First-principles data

r2SCAN run on amorphous InGaZnO4, O atom (bonded to 1 In and 2 Zn; to 1 In and 3 Zn without the defect; 2.12 Å from the defect) at an O vacancy (charge +2; the missing O was bonded to 2 In and 1 Zn; nearest metals In at 2.0 Å, In at 2.1 Å, Zn at 2.8 Å, Zn at 3.5 Å and Ga at 3.6 Å) (remark: such values missed their lab check; a learned potential made the glass; includes a lasting rearrangement of the glass) finished: quadrupole coupling C_Q of ¹⁷O = 5.16 MHz, field-gradient asymmetry η = 0.39
HSE06 on r2SCAN geometries run on amorphous In-Zn mixed oxide with a molar In-to-Zn ratio of 1:3, O atom (bonded to 4 Zn; 2.80 Å from the defect) at an O vacancy (charge 0; the missing O was bonded to 1 In and 3 Zn; nearest metals Zn at 1.7 Å, In at 1.9 Å, Zn at 2.1 Å, Zn at 2.4 Å and Zn at 3.2 Å) (remark: such values missed their lab check; a learned potential made the glass; it may ionize in a larger cell) finished: quadrupole coupling C_Q of ¹⁷O = -3.89 MHz
LAK on r2SCAN geometries run on amorphous multicomponent oxide with In, Ga and Zn cations in a mole ratio of 3:1:1, O atom (bonded to 2 In, 1 Ga and 1 Zn at 1.87 to 2.37 Å), defect-free, quenched sample 3 (remark: such values missed their lab check; a learned potential made the glass) finished: quadrupole coupling C_Q of ¹⁷O = 3.62 MHz
LAK on r2SCAN geometries run on amorphous multicomponent oxide with In, Ga and Zn cations in a mole ratio of 1:3:2, O atom (bonded to 2 In, 1 Ga and 1 Zn at 1.86 to 2.39 Å), defect-free, quenched sample 2 (remark: such values missed their lab check; a learned potential made the glass) finished: quadrupole coupling C_Q of ¹⁷O = -2.28 MHz
HSE06 on r2SCAN geometries run on amorphous multicomponent oxide with In, Ga and Zn cations in a mole ratio of 2:2:1, O atom (bonded to 1 In, 2 Ga and 1 Zn; to 1 In and 2 Ga without the defect; 3.22 Å from the defect) at interstitial H (charge +1; as a hydroxyl; nearest metals Ga at 2.2 Å, Ga at 2.5 Å, Ga at 2.7 Å, In at 2.8 Å and Ga at 3.3 Å) (remark: such values missed their lab check; a learned potential made the glass) finished: quadrupole coupling C_Q of ¹⁷O = 3.68 MHz
r2SCAN run on amorphous multicomponent oxide with In, Ga and Zn cations in a mole ratio of 2:1:1, O atom (bonded to 2 In and 2 Zn; 2.56 Å from the defect) at interstitial H (charge -1; as H on metal; nearest metals In at 1.8 Å, Zn at 2.0 Å, In at 2.8 Å, In at 2.9 Å and Ga at 2.9 Å) (remark: such values missed their lab check; a learned potential made the glass; usually not the lowest form at this charge) finished: quadrupole coupling C_Q of ¹⁷O = 3.52 MHz, field-gradient asymmetry η = 0.81
r2SCAN run on amorphous Ga2O3, O atom (of a hydroxyl; neighbours Ga at 1.88 Å (which has 5 O), Ga at 2.08 Å (6 O); H at 0.968 Å; 0.97 Å from the defect) at interstitial H (charge -1; as a hydroxyl; nearest metals Ga at 2.4 Å, Ga at 2.4 Å, Ga at 2.8 Å, Ga at 3.2 Å and Ga at 3.4 Å) (remark: such values missed their lab check; a learned potential made the glass; metals trap two of the electrons, and in HSE06 such forms are almost never as stable as charge +1; includes a lasting rearrangement of the glass; the sign means little, as η is near 1) finished: quadrupole coupling C_Q of ¹⁷O = 6.71 MHz, field-gradient asymmetry η = 0.96